{"compound": "gas-phase reaction CH3CH2SH + SiF(OSiH3)3 → HF + Si(OSiH3)3(SCH2CH3)", "system": "second reactant: a molecular model of a fluoride; surface modeled: silica", "method": "transition-state theory with Eckart tunneling on r2SCAN-D4//ωB97X-D3(BJ)", "remark": "not checked against measurements", "log₁₀ of the rate coefficient in cm³ molecule⁻¹ s⁻¹ at 100 °C in the high-pressure limit": -36.9, "log₁₀ of the rate coefficient in cm³ molecule⁻¹ s⁻¹ at 200 °C in the high-pressure limit": -32.6, "log₁₀ of the rate coefficient in cm³ molecule⁻¹ s⁻¹ at 300 °C in the high-pressure limit": -29.7, "log₁₀ of the rate coefficient in cm³ molecule⁻¹ s⁻¹ at 400 °C in the high-pressure limit": -27.6}
{"compound": "bimolecular gas-phase exchange SiH2Cl2 + Zn(C2H5)2 → SiH2ClCH2CH3 + Zn(C2H5)Cl", "method": "transition-state theory with Eckart tunneling on r2SCAN-D4//ωB97X-D3(BJ)", "remark": "not checked against measurements", "log₁₀ of the rate coefficient in cm³ molecule⁻¹ s⁻¹ at 100 °C in the high-pressure limit": -25.6, "log₁₀ of the rate coefficient in cm³ molecule⁻¹ s⁻¹ at 200 °C in the high-pressure limit": -23.4, "log₁₀ of the rate coefficient in cm³ molecule⁻¹ s⁻¹ at 300 °C in the high-pressure limit": -22.0, "log₁₀ of the rate coefficient in cm³ molecule⁻¹ s⁻¹ at 400 °C in the high-pressure limit": -20.9}
{"compound": "gas-phase reaction CH3CH2SH + cyclo[NHSiH2NHSiH2] → CH3CH2SSiH2NHSiH2NH2", "system": "second reactant: a molecular model of a silazane ring of two Si; surface modeled: silicon nitride", "method": "transition-state theory with Eckart tunneling on PW6B95-D3(BJ)//ωB97X-D3(BJ)", "remark": "not checked against measurements; a structure keeps a stray imaginary mode", "log₁₀ of the rate coefficient in cm³ molecule⁻¹ s⁻¹ at 100 °C in the high-pressure limit": -27.0, "log₁₀ of the rate coefficient in cm³ molecule⁻¹ s⁻¹ at 200 °C in the high-pressure limit": -24.6, "log₁₀ of the rate coefficient in cm³ molecule⁻¹ s⁻¹ at 300 °C in the high-pressure limit": -23.0, "log₁₀ of the rate coefficient in cm³ molecule⁻¹ s⁻¹ at 400 °C in the high-pressure limit": -21.9}
{"compound": "gas-phase reaction MoO2Br2 + SiCl(OSiH3)3 → MoO(OSi(OSiH3)3)Br2Cl", "system": "second reactant: a molecular model of a chloride; surface modeled: silica", "method": "transition-state theory with Eckart tunneling on ωB97M-V//ωB97X-D3(BJ)", "remark": "not checked against measurements; another of the model's groups binds in the highest saddle, which may lie too low", "log₁₀ of the rate coefficient in cm³ molecule⁻¹ s⁻¹ at 100 °C in the high-pressure limit": -29.7, "log₁₀ of the rate coefficient in cm³ molecule⁻¹ s⁻¹ at 200 °C in the high-pressure limit": -27.2, "log₁₀ of the rate coefficient in cm³ molecule⁻¹ s⁻¹ at 300 °C in the high-pressure limit": -25.5, "log₁₀ of the rate coefficient in cm³ molecule⁻¹ s⁻¹ at 400 °C in the high-pressure limit": -24.3}